Within r2SCAN meta-GGA, Ca4SnTe5 (space group I4/mmm, tetragonal) (at 1.5 GPa) is found to have a lattice constant a of 4.465 Å, a lattice constant c of 31.68 Å, a density of 4.823 g/cm³, a mean distance to the nearest neighbour of 3.157 Å, a shortest distance from Te to its first shell of neighbours of 3.156 Å and a longest distance from Te to its first shell of neighbours of 3.174 Å.
UPtGa5 (space group P4/mmm, tetragonal) was studied in HSE06 hybrid DFT (remark: doubtful: the cells may be in different spin or electronic states, so their differences needn't come from the stated change), where its volume equals 18.5 Å³/atom.
Within HSE06 hybrid DFT, Ge3SSe2Te3 (space group P3m1, trigonal) is found to have a density of states within about 0.2 eV of the Fermi level of 0.373 states/eV per atom.
HgGaBr4 (space group P-1, triclinic) (+3% biaxial strain in the (001) plane) was studied in r2SCAN+D3(BJ), where its volume equals 32.6 Å³/atom.
Within PBEsol+SOC, Hf2CAs (space group P63/mmc, hexagonal) (+2% biaxial strain in the (0001) plane, other dimensions held) is found to have a density of states within about 0.2 eV of the Fermi level of 0.529 states/eV per atom, an energy relative to the unstrained cell of 14.01 meV/atom and a mean in-plane stress, positive in tension of 7.014 GPa.
LaPdCuLi (space group R3m, rhombohedral) was studied in DFT (PBEsol) (remark: without LO-TO splitting), where its highest zone-center phonon equals 434 cm-1.
Within r2SCAN+rVV10, SnMoSe4 (space group Cm, monoclinic) is found to have a lattice constant a of 12.32 Å, a lattice constant b of 3.518 Å, a lattice constant c of 6.574 Å, a density of 6.282 g/cm³, a mean distance to the nearest neighbour of 2.574 Å and a β of the conventional cell of 100.1 °.
ordered Hg0.5Cd0.5Te0.5Se0.5 (space group P4/mmm, tetragonal) was studied in PET-OMat-S (machine-learned potential), where its elastic constant C44 equals 17.82 GPa, its Poisson's ratio (Hill average) equals 0.318, its longitudinal speed of sound in a polycrystal equals 3.148 km/s, its transverse speed of sound in a polycrystal equals 1.626 km/s and its elastic Debye temperature equals 181.5 K.